Relaxed structures from a DFT study of these cases:
- a (111) superlattice of rock-salt MgO and CaO; 2 and 2 cation planes in turn, stress-free
- rock-salt CaO; stress-free

They can include metastable forms, forms that only their symmetry keeps from distorting, and reference structures, such as a clean host or a free molecule. Many lattices were held, and may come from another functional. Learned potentials proposed many of the starting structures, and made any amorphous part.

A crystal, started in the rock salt structure (CaMgO2), relaxed in PBEsol with the lattice free:
{"group": "R-3m", "cell": {"a": 3.179, "c": 31.237}, "sites": [["Ca", "6c", 0, 0, 0.1212], ["Mg", "6c", 0, 0, 0.3713], ["O", "3a", 0, 0, 0], ["O", "3b", 0, 0, 0.5], ["O", "6c", 0, 0, 0.2576]]}

A crystal, started in the rock salt structure (CaMgO2), relaxed in r2SCAN+rVV10 with the lattice free:
{"group": "R-3m", "cell": {"a": 3.172, "c": 31.254}, "sites": [["Ca", "6c", 0, 0, 0.1209], ["Mg", "6c", 0, 0, 0.371], ["O", "3a", 0, 0, 0], ["O", "3b", 0, 0, 0.5], ["O", "6c", 0, 0, 0.2582]]}

A crystal, started in the rock salt structure (CaMgO2), relaxed in LDA with the lattice free:
{"group": "R-3m", "cell": {"a": 3.14, "c": 30.885}, "sites": [["Ca", "6c", 0, 0, 0.1211], ["Mg", "6c", 0, 0, 0.3712], ["O", "3a", 0, 0, 0], ["O", "3b", 0, 0, 0.5], ["O", "6c", 0, 0, 0.2578]]}
